First-principles data

YCu4Al2 (space group I4/mmm), -2.4% biaxial strain in the (001) plane by DFT (PBEsol) => N(E) within ~0.2 eV of E_F 0.375 states/eV per atom, energy relative to the unstrained structure 16.32 meV per atom, average in-plane stress (tensile positive) -7.723 GPa
B19 WIr by optB88-vdW => N(E) within ~0.2 eV of E_F 0.648 states/eV per atom, average Fermi velocity 5.691 10⁵ m/s, G_VRH 182.7 GPa, VRH-averaged elastic modulus E 463.6 GPa, Poisson's ratio from the Hill-averaged bulk and shear moduli 0.269, longitudinal sound velocity v_l (polycrystalline) 5.310 km/s